An O atom (bonded to 3 In and 1 Zn; 3.18 Å from the defect) at an O vacancy holding two H (charge 0; as two H on metals; the missing O was bonded to 1 Ga and 3 Zn; nearest metals Zn at 1.7 Å, Zn at 1.9 Å, Zn at 2.5 Å, Ga at 3.1 Å and In at 3.4 Å) in non-crystalline InGaZnO4 was studied in LAK on r²SCAN geometries (remark: such values missed their lab check; a learned potential made the glass), where its oxygen-17 quadrupolar coupling C_Q equals -2.98 MHz.